r2SCAN+rVV10 run on NbLi₄S₂Cl₃ in P6₃/mmc, hexagonal finished: net spin moment = 0.00 Bohr magnetons per atom
DFT (r2SCAN) run on Co₂CsS₄ in I4/m, tetragonal finished: density ρ = 3.58 g/cm3, E_coh = 3.70 eV per atom, density of states at the Fermi level = 0.253 per eV per atom
r2SCAN+rVV10 run on TaNCl in Pmmn, orthorhombic finished: mean atomic volume = 17.3 A^3/atom
DFT (r2SCAN) run on UN₂ in Pnma, orthorhombic finished: heat of formation = -1.32 eV per atom
DFT (r2SCAN) run on B20 MnGe finished: density ρ = 7.40 g/cm3, E_coh = 3.62 eV per atom, density of states at the Fermi level = 0.409 per eV per atom
r2SCAN+rVV10 run on Mn₃CoSe₄ in I4̄2m, tetragonal finished: mean atomic volume = 23.6 A^3/atom
DFT (PBE) run on LaCsO₂ in P6₃/mmc, hexagonal finished: mean atomic volume = 21.5 A^3/atom
DFT (PBE) run on Ni₃Y₂CaSb₃ in P3m1, trigonal finished: mean atomic volume = 21.8 A^3/atom
HSEsol run on AgTm₂NaTe₄ in C2/m, monoclinic finished: heat of formation = -1.25 eV per atom
DFT (r2SCAN) run on ZnEu₂H₄Cl₂ in P3, trigonal finished: theoretical E_g (direct) = 0.84 eV
DFT (PBE) run on TaCuSr₂O₆ in Fm3̄m, cubic finished: net spin moment = 0.00 Bohr magnetons per atom
DFT (r2SCAN) run on Cs2KCd3P3 in P4/nmm finished: density ρ = 4.69 g/cm3, energy above the lowest-energy combination of other phases = 11 meV atom⁻¹, E_coh = 2.19 eV per atom
DFT (r2SCAN) run on MnYbB₄ in P4/mmm, tetragonal finished: modulus of rigidity (G) = 114.7 GPa, tensile modulus = 279 GPa
r2SCAN+U run on MnAs₂F₁₂ in R3̄, rhombohedral finished: heat of formation = -2.44 eV per atom
hybrid DFT (HSE06) run on RbNaIn2Te4 in I-4 finished: theoretical band gap = 1.61 eV
DFT (r2SCAN) run on LaLi₂Ge in Fm3̄m, cubic finished: density ρ = 4.91 g/cm3, energy above the lowest-energy combination of other phases = 140 meV atom⁻¹, E_coh = 3.19 eV per atom, density of states at the Fermi level = 0.32 per eV per atom
DFT (r2SCAN) run on Be₅ZnN₄ in P6₃mc, hexagonal finished: heat of formation = -0.96 eV per atom
DFT (r2SCAN) run on Bi₂PbS₄ in R3̄m, rhombohedral finished: heat of formation = -0.47 eV per atom
DFT (r2SCAN) run on CuY₃Li₂Ge₃ in P6̄m2, hexagonal finished: mean atomic volume = 19.7 A^3/atom
DFT (PBE) run on AlCsF₄ in I4₁/a, tetragonal finished: net spin moment = 0.00 Bohr magnetons per atom
hybrid DFT (HSE06) run on NaZnSb in P63mc finished: heat of formation = -0.39 eV per atom
DFT (r2SCAN) run on Os₂USi₂ in I4/mmm, tetragonal finished: density ρ = 13.44 g/cm3, energy above the lowest-energy combination of other phases = -91 meV atom⁻¹, E_coh = 6.89 eV per atom, density of states at the Fermi level = 0.61 per eV per atom
DFT (r2SCAN) run on MoKRb₂F₆ in Fm3̄m, cubic (remark: the magnetic order is undecided) finished: largest local moment = 1.70 Bohr magnetons, saturation magnetisation μ_0M_s = 0.19 T, ferromagnetic stabilization energy relative to the lowest competing magnetic order = 0.0 meV per magnetic atom
r2SCAN+U run on TlFePdF6 in Pmmm finished: largest local moment = 4.01 Bohr magnetons, saturation magnetisation μ_0M_s = 0.00 T, ferromagnetic stabilization energy relative to the lowest competing magnetic order = -87 meV per magnetic atom